Q: What does r²SCAN give for the bixbyite indium(III) oxide(111) surface?
A: The ionization energy is 6.44 eV.
Measurements on In2O3 (Ia-3) find an ionisation energy of 8.15 eV.